{"formula": "MnCoB2(0 1 0) surface", "sg": "#26", "case": "film thickness 7.9 Å", "xc": "r2SCAN", "net spin moment [μB/atom]": 0.96}
{"formula": "Rh2CuAl8", "sg": "C2/m", "xc": "optB86b-vdW", "D(E) averaged from about 0.4 eV below to about 0.4 eV above E_F [states/eV per atom]": 0.301}
{"formula": "Sr2HfTiO6", "sg": "#12", "case": "Hf_Sr[0] center, relative to the pure elements, supercell of 30 atoms", "xc": "PBEsol", "formation enthalpy [eV]": 2.50}
{"formula": "Ca3YAl8", "sg": "#156", "case": "B_i[0] center, 36 atoms per supercell", "xc": "rSCAN", "D(E) averaged from about 0.4 eV below to about 0.4 eV above E_F [states/eV per atom]": 0.441}
{"formula": "Sr2AgCu3P4", "sg": "#21", "case": "Au_Cu center (5-fold site), 1 out of 9", "xc": "MACE-MPA-0 (machine-learned potential)", "ΔE_sub [eV]": 0.25}
{"formula": "NaAg3ZrSe4", "sg": "#215", "xc": "r2SCAN", "VRH Poisson's ratio": 0.357, "longitudinal sound velocity v_l (polycrystalline) [km/s]": 3.020, "S-wave velocity of the polycrystalline material [km/s]": 1.422, "elastic-constant Debye temperature T_D [K]": 157.0}
{"formula": "Bi2FeAlO6", "sg": "#148", "case": "Co_Fe center, 1 out of 4", "xc": "r2SCAN", "remark": "not the ground state", "total spin magnetic moment of the cell [μB]": 19, "max. atomic spin moment m_s [μB]": 4.065}
{"formula": "SrCaCr2O8", "sg": "I-4m2", "case": "neutral Cr vacancy (site 1 of 2), 36-atom cell, from the pure elements", "xc": "r2SCAN+rVV10", "formation enthalpy [eV]": 15.44}
{"formula": "Ti2Pt2SSe7", "sg": "P3m1", "case": "Te substituting for Se (site 6 of 7), 1 in 21", "xc": "r2SCAN+SOC", "remark": "doubtful: it includes the strain energy of another functional's geometry", "ΔE_sub [eV]": 0.67}
{"formula": "Mg3ZnSe4", "sg": "#215", "case": "Te_Se center, 1 out of 16", "xc": "r2SCAN+D3(BJ)-ATM", "remark": "doubtful: it includes the strain energy of another functional's geometry", "ΔE_sub [eV]": 0.91}
{"formula": "WIr3Co2", "case": "(110) film, about 8 Å thick (on the ordered crystal's own axes), with Cu for the outermost Co", "xc": "PBEsol", "work function [eV]": 4.93}
{"formula": "Pt2SSe3", "case": "neutral S-on-Pt antisite (next to 1 S and 5 Se) in a sheet, 24-atom cell", "xc": "HSE06", "separation of the outermost nuclei along the surface normal [Å]": 2.801, "average outward displacement of the defect's nearest neighbors [Å]": 0.051, "maximum atomic displacement in the host lattice [Å]": 0.153}
{"formula": "Ba2Pd6SiAs", "sg": "#166", "case": "Si_Pd[0] center, 30 atoms per supercell", "xc": "r2SCAN", "D(E) averaged from about 0.4 eV below to about 0.4 eV above E_F [states/eV per atom]": 0.338}
{"formula": "Al6P4AsSb", "sg": "Pm", "case": "neutral P vacancy (site 2 of 4), 48-atom cell", "xc": "HSE06", "calculated widest band gap in the vicinity of the Fermi level [eV]": 0.630, "calculated E_LUMO − E_HOMO [eV]": 0.630, "total spin magnetic moment of the cell [μB]": 1, "max. atomic spin moment m_s [μB]": 0.069}
{"formula": "MgCdSeTe", "sg": "Cc", "case": "(010) surface, 8.8 Å film", "xc": "r2SCAN", "ionisation energy [eV]": 6.07}
{"formula": "KMgCl3", "sg": "#127", "case": "Te_Cl center (4-fold site), 1 out of 24", "xc": "r2SCAN+D3(BJ)", "total spin magnetic moment of the cell [μB]": 1, "max. atomic spin moment m_s [μB]": 0.522}